{"formula": "PbMgS₂", "sg": "P3m1, no. 156", "case": "at 8 GPa", "xc": "DFT (r2SCAN)", "calculated E_gap [eV]": 1.1}
{"formula": "NbSnPtTe₆", "sg": "R3, no. 146", "case": "+1% (0001) biaxial strain", "xc": "HISS", "calculated E_gap [eV]": 0.0}
{"formula": "ScPtAuCu", "sg": "Pmmm, no. 47", "xc": "HSE12s", "calculated E_gap [eV]": 0.0}
{"formula": "tricobalt nitride (Co₃N)", "sg": "P6₃22, no. 182", "case": "(0001)-layered antiferromagnetic order", "xc": "DFT (r2SCAN)", "calculated E_gap [eV]": 0.0}
{"formula": "titanium monoselenide (TiSe)", "sg": "Pnma, no. 62", "case": "-2.4% (001) biaxial strain", "xc": "DFT-PBEsol", "calculated E_gap [eV]": 0.0}
{"formula": "Tl₂Mn₃Se₄", "sg": "Fmmm, no. 69", "xc": "DFT-PBEsol", "remark": "not the ground state", "calculated E_gap [eV]": 0.0}
{"formula": "NiC2N2SeS", "sg": "Cm", "case": "spins parallel", "xc": "revM06", "remark": "doubtful", "calculated E_gap [eV]": 4.9}
{"formula": "SnSiN2", "sg": "Ima2", "case": "at 20 GPa", "xc": "hybrid DFT (HSE06)", "calculated E_gap [eV]": 0.2}